Computed values

Calculations on neutral antisite P on the As sublattice (site 2 of 3) in monoclinic Al₅As₃GaP₃ (Pm) (24-atom cell, from the pure elements) with r²SCAN+D3(BJ) (remark: doubtful: it includes the strain energy of another functional's geometry) yield an E_f of -0.23 eV.

With HSE06 hybrid DFT, we obtain for tetragonal BeMgSe₂(1 1 0) (I-42d) (4.0 Å film) an ionization potential (IP) of 6.92 eV.

With DFT (PBEsol), we obtain for the neutral C vacancy (next to 6 Nb) in trigonal CNbSnV (P-3m1) (32-atom cell) a density of states within about 0.4 eV of the Fermi energy of 0.638 states/eV per atom.

With MACE-MPA-0 (machine-learned potential), we obtain for trigonal CdMg₂S₆Zn₃ (P31m) an isotropic shear modulus μ (Hill approximation) of 23.87 GPa, a modulus of elasticity (Hill average) of 63.35 GPa, a Γ-point frequency of the computational cell's topmost phonon branch of 352.3 cm-1, a MgZnS₂–CdZnS₂ mixing energy (P3m1 endmembers as reference) of 0.307 meV/atom, a Poisson's ratio (Voigt–Reuss–Hill average) of 0.327 and a polycrystalline longitudinal sound velocity of 5.204 km/s.

With r2SCAN meta-GGA, we obtain for a neutral Pb vacancy (site 1 of 3) in MgPb3S3Se (P1) (32-atom cell) a calculated largest energy gap near the Fermi level of 1.310 eV and a calculated HOMO-LUMO gap of 0.000 eV.

Calculations on tetragonal AlInSrTe₄ (P4/nbm) with HSE06 hybrid DFT yield a calculated bandgap energy of 1.48 eV.

With r²SCAN+D3(BJ), we obtain for a 2D sheet of rhombohedral MgO₆Si₂Sn (R3) (2 layers) a calculated minimum direct band gap of 3.059 eV.

Calculations on a Zn substitutional on Cd (next to 1 S and 3 Se) in rhombohedral Cd₅MgS₂Se₄ (R3) (1 in 10) with GW (G0W0 from r²SCAN) yield a calculated largest energy gap near the Fermi level of 2.242 eV and a calculated HOMO-LUMO gap of 2.242 eV.

Calculations on cubic GeInNi(1 1 0) (F-43m) (6.3 Å film) with HSE06 hybrid DFT yield a calculated bandgap energy of 0.00 eV.

With r2SCAN meta-GGA, we obtain for monoclinic Hf₅N₆Y(0 1 0) (C2/m) (9.6 Å film) an average nearest-neighbor distance ⟨dNN⟩ of 2.203 Å, a film thickness measured between the outermost atomic centers of 7.995 Å and a closest atom–atom distance of 2.097 Å.

Calculations on monoclinic CdNaS₃Sb(1 1 0) (C2/c) (8.5 Å film) with DFT-LDA yield an ionization potential (IP) of 5.08 eV.

With r²SCAN+SOC, we obtain for orthorhombic ordered Hf₀.₂Zr₀.₄Ti₀.₄N(0 0 1) (Immm) (15.6 Å film) (remark: doubtful: it includes the strain energy of another functional's geometry) a specific surface energy of 2.77 J m-2.

Calculations on the (010) surface of Mo2C (Pnnm) (13.0 Å film) with optB88-vdW yield a WF of 3.34 eV. Experimentally, Mo2C (phase not stated) has a work function of 4.74 eV.

Calculations on tetragonal AuBr₆Cs₂Mn(1 0 0) (I4/mmm) (15.4 Å film) with r2SCAN meta-GGA yield a largest local magnetic moment (spin contribution) of 4.003 μ_B.

Calculations on monoclinic CaSeSr₅Te₅ (Cm) with HSE06 hybrid DFT yield a calculated bandgap energy of 2.50 eV.

Calculations on orthorhombic Cu₂SeSiTe₂ (Cmc2₁) with MACE-MPA-0 (machine-learned potential) yield a Debye temperature (elastic) of 204.5 K.